Calculated properties

| crystal | space group | theory | remark | highest Γ-point phonon frequency [1/cm] |
|---|---|---|---|---|
| V3HfSi4 | Pm | PET-OMAD-S (machine-learned potential) | without LO-TO splitting | 475 |
| ordered Sn0.1Si0.4Ge0.5 | I-4m2 | PET-MAD-S 1.6 (machine-learned potential) | without LO-TO splitting | 399 |